Computed values

| formula | space group | functional | result |
|---|---|---|---|
| Zr5SnGe2 | I4/mcm | r2SCAN | maximum ρλ over the transport axes 27.7 ×10⁻¹⁶ Ω m² |
| Ba2Sr3InAl5 | P-6m2 | r2SCAN | maximum ρλ over the transport axes 33.4 ×10⁻¹⁶ Ω m² |
| Y2In3Ga3 | Pmmm | r2SCAN | maximum ρλ over the transport axes 15.1 ×10⁻¹⁶ Ω m² |
| Y6Co2Au | Immm | r2SCAN | maximum ρλ over the transport axes 46.2 ×10⁻¹⁶ Ω m²; degree of transport spin polarisation 16 % |
| SrMg8Ga4 | I4/mmm | r2SCAN | maximum ρλ over the transport axes 19.7 ×10⁻¹⁶ Ω m² |
| SrCa7Mn8O21 | P1 | r2SCAN+U | maximum ρλ over the transport axes 155 ×10⁻¹⁶ Ω m²; degree of transport spin polarisation 100 % |
| Sc3Pt4 | R-3 | r2SCAN | maximum ρλ over the transport axes 22.9 ×10⁻¹⁶ Ω m² |
| LiNb4O6 | Pmmm | r2SCAN | maximum ρλ over the transport axes 23.4 ×10⁻¹⁶ Ω m² |
| Ru2CrGe | P4/mmm | r2SCAN | maximum ρλ over the transport axes 47.7 ×10⁻¹⁶ Ω m² |
| CeNbGe3 | P6_3/mmc | r2SCAN | maximum ρλ over the transport axes 38.7 ×10⁻¹⁶ Ω m² |
| MgCuIn3 | P2_1/c | r2SCAN | maximum ρλ over the transport axes 15.5 ×10⁻¹⁶ Ω m² |
| MgCoGe | P4/nmm | r2SCAN | maximum ρλ over the transport axes 14.4 ×10⁻¹⁶ Ω m² |